Simulation summary

With r2SCAN+U shifted to the HSE06 gap, we obtain for MgTi2Si4O12 (P1) a computed energy difference ΔE (absorption onset minus band gap) of 0.02 eV, a photon energy hν at the 10 per micron onset of direct absorption of 6.45 eV, a direct absorption coefficient at 589 nm of 0.00 per μm and an ideal solar conversion efficiency of a 0.5 micron thick PV cell without phonon-assisted absorption of 5.2 %.